r2SCAN molecular dynamics predicts that the recoil ejection of TiCl2 from the surface of clean TiN(100) after replacing N with 3 Cl at 2.8 nm⁻² (collective outward surface-normal recoil of 11.29 eV on TiCl2 with its co-shared ligands, 3 Ti-N and 5 Cl-Ti substrate bonds, Ti 2.69 Å below the highest atom, 0.71 nm² cell, 0 K, one trajectory) has a height gain of the TiCl2 after 376.16 fs of 6.51 Å.